Computed values

Formula, Symmetry, expt., Method, Result
Sc2PdNa6O7, P-1, -, r²SCAN+rVV10, net magnetization 0.00 μB per atom
ZnS, P4_2/mnm, "ZnS (zinc blende, F-43m): formation enthalpy -203 kJ/mol (298 K)", HSEsol, E_f -0.93 eV atom⁻¹
CuNi3Ge6, I4/mmm, -, DFT (r2SCAN), E_f 0.02 eV atom⁻¹
NaC3, P-3m1, -, r²SCAN+rVV10, calculated band gap 0.00 eV
TiAlNd2O5N, P2_1/m, -, r²SCAN+rVV10, mean atomic volume 11.2 Å³ per atom
Mo7Gd7O30, R-3, -, r²SCAN+U, ρ_calc 6.93 g/cm³; energy relative to the most stable decomposition products 39 meV per atom
TiLaSiO4N, Cc, -, hybrid DFT (HSE06), calculated Eg (direct) 3.28 eV; calculated band gap with SOC 3.24 eV
BiNb9, P4/mmm, -, DFT (r2SCAN), shear modulus μ 22 GPa; elastic modulus 64 GPa
cristobalite-like GeSe2, I-42d, -, "HSE06, with r²SCAN's spin-orbit correction", calculated bandgap of the photodiode absorber 2.31 eV
CaSnTe2, P4/mmm, -, r²SCAN+rVV10, net magnetization 0.00 μB per atom
Si3C4P, P-43m, -, DFT (LDA), TD-DFT reflectivity R at λ = 58.4 nm 39.9 %; TD-DFT reflectivity R at λ = 30.4 nm 0.84 %; absorption length at 58.4 nm (TDDFT) 9.8 nm; absorption length at 30.4 nm (TDDFT) 49.1 nm
VMg2O4, I4_1/amd, -, r²SCAN+U, shear modulus μ 54 GPa; elastic modulus 146 GPa